| formula | space group | method | remark | Pugh ratio (K/G) | speed of longitudinal sound waves [km s⁻¹] | S-wave velocity VS [km s⁻¹] | mean sound speed [km s⁻¹] | Debye temperature [K] | minimum lattice thermal conductivity [W/m·K] |
|---|---|---|---|---|---|---|---|---|---|
| Ba2TbInSe5 | Cmc21 | r2SCAN+rVV10 | - | 1.76 | 3.50 | 1.99 | 2.21 | 212 | 0.43 |
| Mg3CoRh2Sn3 | P-62m | r2SCAN | metallic, and in good metals electrons carry most of the heat | 2.25 | 4.74 | 2.51 | 2.80 | 321 | 0.81 |
| NaCe3GeS7 | P6_3 | r2SCAN | - | 1.87 | 4.90 | 2.74 | 3.05 | 321 | 0.72 |
| VSiO(PO4)2 | P4/ncc | r2SCAN+U | - | 0.74 | 5.72 | 3.97 | 4.32 | 562 | 1.5 |
| α-zinc metaphosphate | - | r2SCAN | - | 1.90 | 6.37 | 3.54 | 3.94 | 522 | 1.5 |
| BiMn3(BO3)4 | C2 | r2SCAN+U | - | 2.53 | 6.76 | 3.44 | 3.86 | 528 | 1.6 |
| diindium sulfide | R-3m | r2SCAN+rVV10 | metallic, and in good metals electrons carry most of the heat | 2.79 | 3.23 | 1.59 | 1.79 | 183 | 0.42 |
| La2NiAuN | P4/mmm | r2SCAN | metallic, and in good metals electrons carry most of the heat | 2.97 | 4.08 | 1.97 | 2.21 | 241 | 0.60 |